majindeite (Mg2Mo3O8), v_Mg center, 2b position, fractional coordinates 1/3, 2/3, 0 by r²SCAN with HSE06 band edges -> (2-/1-) defect level above the top of the valence band 0.91 eV, (2-/1-) defect level below the bottom of the conduction band 1.00 eV